compound; space group; theory; net moment [μB/atom]
bismuth ruthenium iron oxide BiRuFe2O6; R3; PW91; 0.1
Lu-Ni-Cd compound Lu5Ni2Cd4; Pbam; PBE; 0.0